At the r²SCAN+rVV10 level, monoclinic HfZrO$_4$(001) [ferroelectric hafnia (100)] on Ba$_2$ZrS$_4$(001) shows a work of separation of 1.01 J/m², a shortest distance across of 2.65 Å and an interface dipole of 1.70 eV. According to r²SCAN+rVV10 with HSE06 band edges, Fd-3m C(100) on P21/c ZnAs2(100) has a valence offset (film less substrate) of -0.58 eV and a conduction offset (film less substrate) of 3.84 eV. At the r²SCAN+rVV10 level, Pnma PtSi(101) on P-62m CaAgP(10-10) shows a shortest distance across of 2.27 Å and an interface dipole of 1.42 eV. At the r²SCAN+rVV10 with HSE06 band edges level, CuSe$_2$(010) on top of BiS$_2$(110) (remark: this method failed a lab check: a barrier's change between two metals on one substrate) shows a hole barrier of 0.42 eV. At the r2SCAN meta-GGA level, a Pt contact to CdZnTe$_2$(110) shows an interface energy of 0.40 J/m². At the r²SCAN+rVV10 with HSE06 band edges level, Pt$_3$Sn(111) deposited on rutile-structured TiO$_2$(101) shows an electron barrier of 0.54 eV. According to r²SCAN with HSE06 band edges, Hf5Si3 on Si(110), with segregated P (remark: this method failed its lab check) has an electron barrier of 0.16 eV and a hole barrier of 0.96 eV. According to HSE06 + SOC, the Ge0.90625Si0.09375–Ga0.75Al0.25As heterointerface, coherently strained to (110)-oriented Ga0.75Al0.25As has a hole barrier from the first layer into the second of 0.694 eV, a calculated first layer's gap of 0.732 eV and a calculated second layer's gap of 1.620 eV. According to r²SCAN+rVV10, C2/m CuAl(001) on P63/mmc ScTe(10-13) has a work of separation of 2.22 J/m², a shortest distance across of 2.51 Å and a contact potential of 1.41 eV. According to r²SCAN+rVV10 with HSE06 band edges, Pm-3m NiAl(110) on F-43m GaN(110) (remark: this method failed a lab check: a barrier's change between two metals on one substrate) has an electron barrier of 1.07 eV and a hole barrier of 1.94 eV. At the HSE06 with r²SCAN's spin-orbit shift level, a WTe$_2$/PtTeSe heterobilayer shows a calculated lower sheet's gap of 1.131 eV and a calculated upper sheet's gap of 1.139 eV. According to r2SCAN meta-GGA, a Pt$_2$Sn$_3$ contact to α-Ga$_2$O$_3$(0001) has an interface energy of 1.31 J/m². At the HSE06 + SOC level, the AlSb$_{0.3125}$As$_{0.6875}$–GaSb$_{0.375}$As$_{0.625}$ heterointerface, coherently strained to (001)-oriented InP shows an electron barrier from the first layer into the second of -0.383 eV, a hole barrier from the first layer into the second of -0.503 eV, a calculated first layer's gap of 1.523 eV and a calculated second layer's gap of 0.637 eV. According to r2SCAN meta-GGA, a Ta$_2$AlC contact to Si(110) has an interface energy of 0.40 J/m². According to r2SCAN meta-GGA, the interface between a-Nb$_{0.7}$Ti$_{0.3}$O$_{1.43}$N$_{0.61}$ and Si (remark: a learned potential made the glass; this method failed its lab check) has an insulator density of 4.059 g/cm³ and an insulator's optical permittivity of 5.724. At the r²SCAN+rVV10 level, 4H SiC(11-20) on KF(100) shows a work of separation of 1.01 J/m², a shortest distance across of 1.73 Å and an interface dipole of 4.81 eV.